compound & space group & system & functional & remark & magnetization M [μ_B/atom] \\
\hline
VMoN$_{2}$ & P4/mmm & at a pressure of 3 GPa & LDA & doubtful & 0.00 \\